DFT results

When PbSi7C8 [#156] (at 8 GPa) is calculated with GFN1-xTB (tight binding), the cell volume per atom is 11.5 A^3/atom.